First-principles data

| formula | symmetry | system | functional | remark | Hf-177 isotropic HFCC [MHz] | dipolar ¹⁷⁷Hf hyperfine coupling constant T (A∥ = a_iso + 2T) [MHz] |
|---|---|---|---|---|---|---|
| hafnium oxide | Pca2_1 | La_Hf-La_Hf complex, charge -1, spin 1/2, about C1 symmetry, nucleus: Hf with 7 O at 2.03 to 2.23 Å, 2.23 Å from the atom with the most spin | r²SCAN on HSE06 geometries | this charge is never the stable one; the defect's images may have set the spin's place; the electron may be partly the host's own; the isotropic part lacks core polarization | -8.80 | 0.27 |